First-principles data

* monoclinic C7H5NO5Pb (P21/c): r2SCAN+rVV10 bulk over shear modulus 3.27, longitudinal sound speed 3.63 km/s, transverse sound speed 1.69 km/s, mean sound speed 1.90 km/s, Debye temperature 261 K, minimum lattice thermal conductivity 0.83 W/(m K)
* Nb2V3W (R-3m): r2SCAN (remark: metallic, and in good metals electrons carry most of the heat) bulk over shear modulus 2.83, longitudinal sound speed 5.86 km/s, transverse sound speed 2.87 km/s, mean sound speed 3.22 km/s, Debye temperature 384 K, minimum lattice thermal conductivity 1.0 W/(m K)
* tetragonal ordered NiIn0.2Al0.8 (P4/mmm): r2SCAN (remark: metallic, and in good metals electrons carry most of the heat) bulk over shear modulus 2.33, longitudinal sound speed 6.15 km/s, transverse sound speed 3.21 km/s, mean sound speed 3.59 km/s, Debye temperature 462 K, minimum lattice thermal conductivity 1.3 W/(m K)
* rhombohedral Li16Nb2ON8 (R-3): r2SCAN bulk over shear modulus 1.29, longitudinal sound speed 8.02 km/s, transverse sound speed 4.95 km/s, mean sound speed 5.46 km/s, Debye temperature 767 K, minimum lattice thermal conductivity 2.2 W/(m K)
* monoclinic ZrTi2Ni2Pd2As4 (Pm): r2SCAN (remark: metallic, and in good metals electrons carry most of the heat) bulk over shear modulus 2.39, longitudinal sound speed 5.38 km/s, transverse sound speed 2.79 km/s, mean sound speed 3.12 km/s, Debye temperature 367 K, minimum lattice thermal conductivity 0.95 W/(m K)
* Pd6In2Te (P-62m): r2SCAN (remark: metallic, and in good metals electrons carry most of the heat) bulk over shear modulus 4.30, longitudinal sound speed 3.97 km/s, transverse sound speed 1.67 km/s, mean sound speed 1.89 km/s, Debye temperature 218 K, minimum lattice thermal conductivity 0.61 W/(m K)
* tetragonal Zr5Al3 (I4/mcm): r2SCAN (remark: metallic, and in good metals electrons carry most of the heat) bulk over shear modulus 1.86, longitudinal sound speed 5.85 km/s, transverse sound speed 3.27 km/s, mean sound speed 3.64 km/s, Debye temperature 395 K, minimum lattice thermal conductivity 0.91 W/(m K)
* Y3Pd12Ag (P4/mmm): r2SCAN (remark: metallic, and in good metals electrons carry most of the heat) bulk over shear modulus 2.90, longitudinal sound speed 4.49 km/s, transverse sound speed 2.18 km/s, mean sound speed 2.45 km/s, Debye temperature 285 K, minimum lattice thermal conductivity 0.75 W/(m K)
* orthorhombic Pd3Ag5 (Cmmm): r2SCAN (remark: metallic, and in good metals electrons carry most of the heat) bulk over shear modulus 3.44, longitudinal sound speed 4.06 km/s, transverse sound speed 1.86 km/s, mean sound speed 2.09 km/s, Debye temperature 246 K, minimum lattice thermal conductivity 0.67 W/(m K)
* rhombohedral Sr2LaIrO6 (R-3): r2SCAN bulk over shear modulus 3.24, longitudinal sound speed 5.20 km/s, transverse sound speed 2.43 km/s, mean sound speed 2.74 km/s, Debye temperature 332 K, minimum lattice thermal conductivity 0.93 W/(m K)
* Ta11Nb5 (Pm): r2SCAN (remark: metallic, and in good metals electrons carry most of the heat) bulk over shear modulus 3.52, longitudinal sound speed 4.36 km/s, transverse sound speed 1.98 km/s, mean sound speed 2.23 km/s, Debye temperature 253 K, minimum lattice thermal conductivity 0.67 W/(m K)
* cubic AlCr2S4 (Fd-3m): r2SCAN (remark: metallic, and in good metals electrons carry most of the heat) bulk over shear modulus 2.37, longitudinal sound speed 6.38 km/s, transverse sound speed 3.31 km/s, mean sound speed 3.71 km/s, Debye temperature 421 K, minimum lattice thermal conductivity 1.1 W/(m K)